Pd2AgZn2 (P4/mbm, no. 127)
functional: r2SCAN meta-GGA
unscreened plasma energy of free electrons: 6.35 eV
least unscreened plasma energy over polarisations: 6.27 eV
plasmonic quality −ε1/ε2 at 633 nm: 0.59
sunlight absorbed by an opaque piece: 32 %
daylight through a 10 nm film: 36 %
width of hyperbolic range: 0.00 eV

Ir2InGa2 (I4/mmm, no. 139)
functional: r2SCAN meta-GGA
unscreened plasma energy of free electrons: 4.14 eV
least unscreened plasma energy over polarisations: 2.01 eV
lowest plasmon: 16.89 eV
plasmonic quality −ε1/ε2 at 633 nm: 0.09
sunlight absorbed by an opaque piece: 44 %
daylight through a 10 nm film: 27 %